crystal  space group  system  theory  H⁺ interstitial formation energy at the valence band edge with respect to gas-phase H2 (HSE06 hybrid functional) [eV]
Sr9Sn3O2  P-3m1  interstitial H  the study of a defect in HSE06 (with r²SCAN's lattice and size correction)  -0.65
As2Bi4Se3  P-3m1  H at an interstitial site (H_i)  the study of a defect in HSE06 (with r²SCAN+rVV10's lattice and size correction)  0.61
CuIn3As2Se2  P-4m2  interstitial H  the study of a defect in HSE06 (with r²SCAN+rVV10's lattice and size correction)  0.97
In2SbAs  P-4m2  interstitial H  the study of a defect in HSE06 (with r²SCAN+rVV10's lattice and size correction)  1.13
AsCdPSn  I2_12_12_1  H at an interstitial site (H_i)  the study of a defect in HSE06 (with r²SCAN+rVV10's lattice and size correction)  0.61
InRb3Sb2  Ibam  H at an interstitial site (H_i)  the study of a defect in HSE06 (with r²SCAN+rVV10's lattice and size correction)  0.54
rock-salt OZn  Fm-3m  H at an interstitial site (H_i)  the study of a defect in HSE06 (with r²SCAN's lattice and size correction)  -0.47